BN (space group F-43m), Be on B's site next to a vacancy of N, charge +1, spin 1/2, about C3v symmetry, nucleus: B with 4 N at 1.52 to 1.59 Å, 2.58 Å from the atom with the most spin, mean of 6 alike by r2SCAN on HSE06 geometries (remark: in a test radical the isotropic part was over 25% off the all-electron value) → ¹¹B isotropic HFCC 1.34 MHz, ¹¹B anisotropic hyperfine constant b (A∥ = a + 2b) 0.62 MHz